DFT results

r²SCAN run on NiAs-type IrSn finished: per-axis rms displacement of Ir atoms from equilibrium at 0 K = 0.031 Å, per-axis rms displacement of Sn atoms from equilibrium at 0 K = 0.035 Å
r²SCAN run on Gd2HfO5 [Pnma] finished: per-axis rms displacement of Gd atoms from equilibrium at 0 K = 0.031 Å, per-axis rms displacement of Hf atoms from equilibrium at 0 K = 0.027 Å, per-axis rms displacement of O atoms from equilibrium at 0 K = 0.056 Å
r²SCAN run on Ga9O2S13Tl3 [P-6] finished: per-axis rms displacement of Tl atoms from equilibrium at 0 K = 0.057 Å, per-axis rms displacement of Ga atoms from equilibrium at 0 K = 0.044 Å, per-axis rms displacement of O atoms from equilibrium at 0 K = 0.060 Å, per-axis rms displacement of S atoms from equilibrium at 0 K = 0.057 Å
r²SCAN run on O6Sb2W [P21] finished: per-axis rms displacement of W atoms from equilibrium at 0 K = 0.028 Å, per-axis rms displacement of Sb atoms from equilibrium at 0 K = 0.037 Å, per-axis rms displacement of O atoms from equilibrium at 0 K = 0.059 Å